Calculated properties

Co3 Ru3 Ta1 W1 [P4mm, #99], +1.5% biaxial strain in (001), no Poisson relaxation
functional: DFT-r2SCAN
nearest-neighbor distance averaged over all atoms: 2.614 Å
minimum distance from W to its nearest neighbors: 2.626 Å
largest W–ligand distance in the first coordination shell: 2.695 Å

GeSi5N8 [Pm], -2.4% biaxial strain in the (001) plane, other dimensions held
functional: DFT-PBE
nearest-neighbor distance averaged over all atoms: 1.725 Å
minimum distance from N to its nearest neighbors: 1.708 Å
largest N–ligand distance in the first coordination shell: 1.821 Å

Ag1 Li2 [P6/mmm, #191], same cell size and shape as Li2Pd
functional: DFT-PBEsol
nearest-neighbor distance averaged over all atoms: 2.502 Å
mean bond length between the Ag site and its 14 nearest neighbours: 2.749 Å

ordered CuIn0.5Al1.5 [Fmm2, #42], shear strain of +0.75% between the [001] and [010] directions
functional: DFT-PBEsol
nearest-neighbor distance averaged over all atoms: 2.566 Å
minimum distance from In to its nearest neighbors: 2.682 Å
largest In–ligand distance in the first coordination shell: 3.372 Å

B3 AgCl, +3% strain along [110], no Poisson relaxation
functional: DFT-PBE
nearest-neighbor distance averaged over all atoms: 2.643 Å
minimum distance from Ag to its nearest neighbors: 2.643 Å
largest Ag–ligand distance in the first coordination shell: 2.652 Å

trigonal Te
functional: PBE+D3(BJ)
remark: doubtful
nearest-neighbor distance averaged over all atoms: 2.909 Å
minimum distance from Te to its nearest neighbors: 2.909 Å
largest Te–ligand distance in the first coordination shell: 2.909 Å

Ni1 O2 Zn1 [R-3m, #166], same cell size and shape as SnZnO2
functional: rev-vdW-DF2
nearest-neighbor distance averaged over all atoms: 2.018 Å
mean bond length between the Ni site and its 4 nearest neighbours: 2.022 Å

monoclinic BaBiO3 [C2/m, #12], +2.4% biaxial strain in (010), no Poisson relaxation
functional: DFT-r2SCAN
nearest-neighbor distance averaged over all atoms: 2.300 Å
minimum distance from O to its nearest neighbors: 2.154 Å
largest O–ligand distance in the first coordination shell: 2.365 Å

Ge3C [P3m1], +4.5% shear strain between [1-100] and [0001]
functional: DFT-PBEsol
nearest-neighbor distance averaged over all atoms: 2.113 Å
minimum distance from Ge to its nearest neighbors: 1.980 Å
largest Ge–ligand distance in the first coordination shell: 2.455 Å

Cd2Zn3O5 [R3m], on the lattice of Mg2Zn3O5
functional: DFT-PBEsol
nearest-neighbor distance averaged over all atoms: 1.948 Å
mean bond length between the Cd site and its 4 nearest neighbours: 2.085 Å

K1 La1 O6 Ti2 [Amm2, #38], same cell size and shape as KLaZr2O6
functional: DFT-PBE
nearest-neighbor distance averaged over all atoms: 2.041 Å
mean bond length between the Ti site and its 6 nearest neighbours: 2.113 Å

Co8Ge3Si [Pmm2], on the lattice of Pd8Ge3Si
functional: DFT-PBEsol
nearest-neighbor distance averaged over all atoms: 2.418 Å
avg. 1NN shell distance (Co site): 2.771 Å

Al2PSb [R3m], +2% biaxial strain in the (0001) plane, other dimensions held
functional: DFT-PBEsol
nearest-neighbor distance averaged over all atoms: 2.476 Å
minimum distance from P to its nearest neighbors: 2.386 Å
largest P–ligand distance in the first coordination shell: 2.509 Å

Nb1 S6 W1 Zr1, two-dimensional (2D) nanosheet
functional: DFT-PBE
nearest-neighbor distance averaged over all atoms: 2.468 Å
vertical distance between the top and bottom atoms: 3.164 Å
unit-cell edge length a: 3.349 Å
lattice parameter b: 17.63 Å
mean bond length between the Zr site and its 6 nearest neighbours: 2.570 Å

Mn2PBr [P3m1], on the lattice of Mn2PI
functional: rev-vdW-DF2
nearest-neighbor distance averaged over all atoms: 2.366 Å
mean bond length between the Br site and its 3 nearest neighbours: 2.600 Å

O3 Sr1 Ti1 [P4/mbm, #127], same cell size and shape as SrHfO3
functional: DFT (LDA)
nearest-neighbor distance averaged over all atoms: 2.177 Å
mean bond length between the Ti site and its 6 nearest neighbours: 2.018 Å

As1 C1 In2 K1 [P4mm, #99], same cell size and shape as KIn2CP
functional: DFT-r2SCAN
nearest-neighbor distance averaged over all atoms: 2.507 Å
mean bond length between the As site and its 4 nearest neighbours: 2.778 Å

Na5Sb5P6H2 [Cm], +4.5% shear strain between [100] and [010]
functional: DFT-PBE
nearest-neighbor distance averaged over all atoms: 2.476 Å
minimum distance from Na to its nearest neighbors: 2.374 Å
largest Na–ligand distance in the first coordination shell: 3.811 Å

Fe5Pd3Pt2 [R-3m], on the lattice of Fe5Mn3Pt2
functional: DFT-PBE
nearest-neighbor distance averaged over all atoms: 2.500 Å
avg. 1NN shell distance (Pd site): 2.662 Å

matlockite-type BaFBr [P4/nmm], +2.4% uniaxial strain along [110], other dimensions held
functional: DFT-PBEsol
nearest-neighbor distance averaged over all atoms: 2.892 Å
minimum distance from F to its nearest neighbors: 2.656 Å
largest F–ligand distance in the first coordination shell: 2.656 Å

S1 Se1 Sn1, two-dimensional (2D) nanosheet
functional: DFT-PBE
nearest-neighbor distance averaged over all atoms: 2.640 Å
vertical distance between the top and bottom atoms: 3.237 Å
unit-cell edge length a: 3.782 Å
lattice parameter b: 6.535 Å
mean bond length between the Sn site and its 6 nearest neighbours: 2.668 Å

Hg1 Mn2 Sn1 [Pmmm, #47], +4.5% biaxial strain in (100), no Poisson relaxation
functional: DFT-PBE
nearest-neighbor distance averaged over all atoms: 2.977 Å
minimum distance from Sn to its nearest neighbors: 2.974 Å
largest Sn–ligand distance in the first coordination shell: 3.202 Å

F6 Pt1 Rb2 [P-3m1, #164], shear strain of +2.25% between the [11-20] and [1-100] directions
functional: DFT-PBE
nearest-neighbor distance averaged over all atoms: 2.206 Å
minimum distance from Rb to its nearest neighbors: 3.034 Å
largest Rb–ligand distance in the first coordination shell: 3.137 Å

Cd3 Ge2 Pt3 [Pmm2, #25], same cell size and shape as Pt3Cd3In2
functional: DFT-PBEsol
nearest-neighbor distance averaged over all atoms: 2.784 Å
mean bond length between the Ge site and its 12 nearest neighbours: 2.957 Å